Calculations on Cr substituting for Sn in rutile SnO2 (charge 0, spin 1, about D2h symmetry, nucleus: Sn with 6 O at 2.05 to 2.08 Å, 3.16 Å from the atom with the most spin, mean of 2 alike) with DD-PBE0 on HSE06 geometries (remark: the isotropic part lacks core polarization) yield an a_iso(¹¹⁹Sn) of -175 MHz and an axial component b of the tin-119 hyperfine tensor (A∥ = A_iso + 2b) of -4.22 MHz. With hybrid DFT (HSE06), we obtain for Fe on Ga's site next to Sn on Ga's site in wurtzite GaN (space group P63mc) (charge 0, spin 2, about Cs symmetry, nucleus: Sn with 4 N at 2.00 to 2.07 Å, part of the defect, 3.25 Å from the atom with the most spin) (remark: the isotropic part lacks core polarization) an a_iso(¹¹⁹Sn) of 9.06 MHz and an axial component b of the tin-119 hyperfine tensor (A∥ = A_iso + 2b) of -0.83 MHz.